Simulation summary

1. W (space group Im-3m), bound vacancy–chlorine pair, Cl next to 9 W: r2SCAN+rVV10 on rescaled r2SCAN geometries (remark: not checked against measurements) vacancy trapping energy of interstitial chlorine neglecting zero-point energy (positive when trapping is favorable) 7.65 eV, zero-point-corrected vacancy binding energy E_bind of interstitial Cl (ZPE from r2SCAN, positive when binding is favorable) 7.70 eV
2. TaN (space group P-62m), bound Cl–vacancy pair, with the vacancy on the Ta site,, the lowest of the inequivalent Ta sites, Cl next to 1 Ta and 6 N: PBEsol on rescaled r2SCAN geometries (remark: not checked against measurements; the small cell strains the interstitial, raising its energy; includes the vacancy's move to another kind of site) vacancy trapping energy of interstitial chlorine neglecting zero-point energy (positive when trapping is favorable) 3.88 eV, zero-point-corrected vacancy binding energy E_bind of interstitial Cl (ZPE from r2SCAN, positive when binding is favorable) 3.90 eV
3. PtAl2 (space group Fm-3m), bound Cl–vacancy pair, with the vacancy on the Pt site,, Cl next to 8 Al: RPBE on rescaled r2SCAN geometries (remark: not checked against measurements; a lower, broken-up form of the interstitial isn't counted) vacancy trapping energy of interstitial chlorine neglecting zero-point energy (positive when trapping is favorable) 3.76 eV, zero-point-corrected vacancy binding energy E_bind of interstitial Cl (ZPE from r2SCAN, positive when binding is favorable) 3.77 eV
4. Al3Sc (space group Pm-3m), Cl trapped at a vacancy of Sc, Cl next to 12 Al: PBEsol on rescaled r2SCAN geometries (remark: not checked against measurements) vacancy trapping energy of interstitial chlorine neglecting zero-point energy (positive when trapping is favorable) 2.92 eV, zero-point-corrected vacancy binding energy E_bind of interstitial Cl (ZPE from r2SCAN, positive when binding is favorable) 2.93 eV
5. Ta (space group Im-3m), Cl trapped at a vacancy, Cl next to 5 Ta: r2SCAN (remark: not checked against measurements) vacancy trapping energy of interstitial chlorine neglecting zero-point energy (positive when trapping is favorable) 3.05 eV, E_bind(Cl_i–vacancy) incl. ZPE (attraction positive) 3.07 eV
6. OsAl (space group Pm-3m), bound Cl–vacancy pair, with the vacancy on the Os site,, Cl next to 8 Al and 5 Os: r2SCAN (remark: not checked against measurements) vacancy trapping energy of interstitial chlorine neglecting zero-point energy (positive when trapping is favorable) 4.47 eV, E_bind(Cl_i–vacancy) incl. ZPE (attraction positive) 4.51 eV